| formula | system | method | remark | ΔΔE_TS (covered − clean, each vs. gas phase) [eV] |
|---|---|---|---|---|
| reaction Ru(cymene)(chd)* → Ru(cyclo[C(C(CH3)2)CHCHC(CH3)CHCH])(chd)* + H* on Ru(0001) precovered with 10.1 H per nm² | 1.59 nm² cell, chd: 1,3-cyclohexadiene, cymene: p-cymene | RPBE//rev-vdW-DF2 | the search may have missed a lower arrangement of the layer | 0.57 |
| decomposition of adsorbed Mo(C$_{6}$H$_{6}$)(CO) to adsorbed Mo(C$_{6}$H$_{6}$) and adsorbed CO on Mo(110) with 8.0 preadsorbed O atoms per nm² | 1.12 nm² surface supercell | rev-vdW-DF2 | this method missed its lab check on clean surfaces' barriers; the barrier may be too high, as the path starts above the reactants' lowest state; the layer rearranges into a higher form than its reference, and a lower one may exist; the clean surface was searched harder than the layer; it binds differently on the clean surface | 1.82 |
| H$_{2}$* → 2 H* on CH-precovered Ir(111) (7.8 CH/nm²) | 1.03 nm² surface supercell | optB88-vdW//rev-vdW-DF2 | the same calculation in rev-vdW-DF2 missed its lab check on clean surfaces' barriers; a stray imaginary mode, so a lower structure may lie near; the saddle is mainly another motion than the bond's breaking; the clean surface's value is doubtful | 0.18 |